formula; symmetry; functional; computed energy gap [eV]
K₂AgAuH₆; I4/mmm; HSE; 2.26
kermesite (antimony oxysulfide); -; HSE; 1.96
Rb₃K₃Se₄S₂; P6̄2m; HSE; 1.87
Rb2AgCdCl5; Cmc21; HSE; 3.68
Fe₃Cr₂V(PO₄)₆; P1; HSE; 2.45
YCo₂SiB; I4mm; HSE; 0.00
sodalite-type tetracalcium trialuminate; -; GW (G0W0@r2SCAN); 6.75
Cs₃TlU₂Te₆; C2/m; r2SCAN+rVV10; 0.00